gas-phase DI channel e⁻ + SnH₃Br → 2e⁻ + SnH₃⁺ + Br
functional: ωB97M-V//ωB97X-D3(BJ)
remark: not checked against measurements
thermochemical threshold at 0 K: 10.89 eV

isolated neutral P–Br atom pair, energies in the center-of-mass system, collision at zero impact parameter, lowest state found
functional: scalar-relativistic MP2
remark: not checked against measurements
turning-point distance for a collision energy of 1000 eV: 0.512 Å

a-C:H with 36 at.% H (modeled as C₉₆H₅₄), one N2 molecule, lowest-energy interstitial site of one cell, centre 2.67 Å from the nearest pristine host atom, shortest contact with the host N···H 2.53 Å, static configuration
functional: r2SCAN+rVV10
remark: the glass is a bond-switching model; for the intact gas, which may also react with the glass
molecular Bader charge: -0.04 e
bond length of the molecule: 1.114 Å
maximum host-atom displacement: 0.03 Å
host strain energy: 0.00 eV

SiN on Ir(111)
functional: r2SCAN+rVV10//rev-vdW-DF2
remark: the same calculation in rev-vdW-DF2 missed its lab check
formation energy relative to NH₃(g), SiH₄(g) and H₂(g): -0.39 eV

dissociative electron capture by gaseous Ru(C₆H₆)(C₄H₆) to form the Ru(C₄H₆)⁻ anion and neutral C₆H₆, ligand: butadiene
functional: ωB97M-V//ωB97X-D3(BJ)
remark: not checked against measurements
thermochemical threshold at 0 K: 2.71 eV

amorphous-phase InGaZnO₄, O atom (bonded to 2 In and 2 Ga; 3.98 Å from the defect) at interstitial H (charge -1; as a hydroxyl; nearest metals Ga at 2.4 Å, Zn at 2.6 Å, In at 2.8 Å, Ga at 3.1 Å and Zn at 3.3 Å)
functional: HSE06 on r2SCAN geometries
remark: such values missed their lab check; a learned potential made the glass; metals trap two of the electrons, and in HSE06 such forms are almost never as stable as charge +1; includes a lasting rearrangement of the glass
¹⁷O quadrupole coupling constant (C_Q): -1.56 MHz

reaction Co(acac)* → Co* + acac* on Al/Co-terminated CoAl(110), acac: acetylacetonate
functional: optB88-vdW//rev-vdW-DF2
remark: this method puts whole depositions too far uphill; the program warned about an electronic state
reaction energy for separately adsorbed reactants and products: 0.07 eV

amorphous indium-zinc oxide (1:1 In:Zn), O atom (neighbours Zn at 1.89 Å (which has 4 O), Zn at 1.90 Å (4 O), In at 2.04 Å (4 O); 3.15 Å from the defect) at an O vacancy (charge +1; the missing O was bonded to 1 In and 3 Zn; nearest metals In at 1.8 Å, Zn at 1.9 Å, Zn at 2.2 Å, Zn at 2.6 Å and Zn at 3.3 Å)
functional: DFT-r2SCAN
remark: a learned potential made the glass; it may ionize in a larger cell; this form is never the stable one in HSE06
s-projected atomic spin population (PAW sphere): 0.003 electrons
p component of the local spin magnetization in the PAW sphere: 0.046 electrons

amorphous WO3 with 4.1 OH per nm² (a model of tungsten's native oxide), reaction Ru(EtCp)2 → Ru(EtCp)* + EtCp* (Ru(EtCp)2 = bis(ethylcyclopentadienyl)ruthenium), 1.46 nm² cell
functional: HSE06-D3(BJ)//r2SCAN+rVV10
remark: not checked against measurements; one patch of a glass that a learned potential made
reaction energy with the products still adsorbed, referenced to the separated reactants: 0.98 eV

tetragonal SrTiO3 (I4/mcm), Mg on Ti's site, charge -2
functional: DFT-r2SCAN
remark: such values missed their lab check
initial-state O 1s BE shift vs. the perfect crystal (avg. of 6 atoms, 2.0 Å from defect center): -0.34 eV

alpha-quartz silica, O self-interstitial, net charge 0 e
functional: DFT-r2SCAN
O Bader charge averaged over 3 atoms located 3.0 Å from the center of the defect: -1.61 e
Bader charge of one O atom 3.1 Å from the defect center: -1.62 e
Bader charge of one O atom 3.3 Å from the defect center: -1.61 e
Bader charge of one O atom 3.4 Å from the defect center: -1.61 e
Bader charge of one Si atom 3.4 Å from the defect center: 3.23 e
Bader charge of one O atom 3.5 Å from the defect center: -1.62 e

gas-phase reaction [Hf(OiPr)4]2 → 2 Hf(OiPr)4
functional: PBE0-D3(BJ)
remark: not checked against measurements
dissociation enthalpy ΔH at 298 K: 151.3 kJ mol⁻¹
entropy of reaction at 298 K and 1 bar: 312 J/(mol K)

the reaction Mo((CH3)3CN)2(N(CH3)2)(NH2)* → Mo((CH3)3CN)2(N(CH3)2)* + NH2* on Mo/N-terminated β-Mo2N(001)
functional: harmonic transition-state theory on rev-vdW-DF2
remark: this method missed its lab check on barriers; the program warned about an electronic state
log10(kf/s⁻¹) at 200 °C: 2.7
log10(kf/s⁻¹) at 300 °C: 4.6
log10(kf/s⁻¹) at 400 °C: 5.9
log10 of the reverse rate coefficient in s⁻¹ per surface site at 300 °C, for unit coverages of the reacting species: 9.0

CH₂OH(ads) on the mixed Mo–Si termination of tetragonal MoSi₂(110)
functional: RPBE//rev-vdW-DF2
remark: the same calculation in rev-vdW-DF2 missed its lab check
formation energy relative to CH₄(g), H₂O(g) and H₂(g): 1.76 eV

AsH₃ on clean anatase TiO₂(101), molecularly adsorbed at 0.86 per nm²
functional: HSE06-D3//r2SCAN+rVV10
remark: not checked against measurements
energy of adsorption, negative when adsorption is favorable: -0.71 eV

gas-phase dissociative electron attachment e⁻ + Cu(CNMe) → Cu⁻ + CNMe, CNMe: methyl isocyanide
functional: ωB97M-V//ωB97X-D3(BJ)
remark: not checked against measurements
thermochemical threshold at 0 K: -0.44 eV

the second intermediate in the aqueous cleavage of the Si-O bond of SiF3-OGe(OH)3 (a cluster model of SiGe's oxide) by HF with H3O⁺, 3 further explicit waters, etchant at 1 mol/L, its parts already together, associative path; at this point: adduct
functional: B3LYP-D4/C-PCM
d(Si–O) for the bond to the leaving group: 1.783 Å

wurtzite GaN co-doped with Mg (16.7% of cation sites) and Zr (16.7% of cation sites), fully relaxed, single Ga₃₂Mg₈Zr₈N₄₈ SQS
functional: DFT-r2SCAN
remark: not checked against measurements
k_t²: 9.0 %

clean Mo(110), H2 adsorbed on a full inhibitor layer of benzenethiol (bound by PhSH → C6H5* + S* + ½ H2; 2.0 per nm²), lateral cell area: 1.54 nm²
functional: rev-vdW-DF2//r2SCAN+rVV10
remark: r2SCAN+rVV10 missed its lab check on layers' densities and losses
molecular adsorption energy (negative if bound): -0.08 eV

Si(110), with one H on each top Si atom, etch step (*Si)(*SiH)2SiH + HCl(g) → (*Si)(*SiH)2SiCl + H2(g) (HCl replacing H), 1.25 nm² cell
functional: r2SCAN+rVV10
remark: this method missed its lab check on barriers; includes a rearrangement after desorption
overall barrier height (greatest energy of any state above any preceding one, desorption steps included): 1.36 eV

baddeleyite-type hafnia, substitutional Te on the O site, 3-fold Hf-coordinated O site, mean distance 2.08 Å, total magnetic moment 1 μB for q = +1 and 0 μB for q = 0
functional: HISS
remark: it has rearranged away from the named sites; one charge is never the lowest (negative U)
ΔQ in the one-dimensional configuration coordinate diagram (+1/0): 3.67 amu^½ Å
largest atomic displacement between the +1 and 0 charge states: 0.21 Å

vitreous Hf₂Si₂O₅N₂, reaction Si-O + HF → Si-F + H-O of one molecule with one Si-O bond, at one 1.59 Å bond picked as typical, with the attacked Si bonded to 2 O and 2 N, and the leaving O to 1 Si and 1 Hf at an angle of 171° to the bond
functional: r2SCAN on r2SCAN+rVV10 geometries
remark: the same calculation in r2SCAN+rVV10 missed its lab check on reaction energies; a learned potential made the glass; other bonds change too; the search is unsure in glasses with a metal; the attacked bond doesn't fully break
ΔEr with respect to the isolated gas molecule and the empty glass host (exothermic if < 0): -0.29 eV

Sc adatom on free-standing graphene with a divacancy having 4 edge C atoms substituted by N
functional: HSE06+rVV10 on r2SCAN+rVV10 geometries
remark: not checked against measurements; leaving the opening costs more
activation energy for penetration of the sheet from the site where it lands: 0.96 eV

RuOBr₃ + Br⁺ + 2e⁻ channel in the electron ionization of gas-phase RuOBr₄
functional: B2GP-PLYP-D3(BJ)//ωB97X-D3(BJ)
remark: not checked against measurements
thermochemical threshold at 0 K: 13.23 eV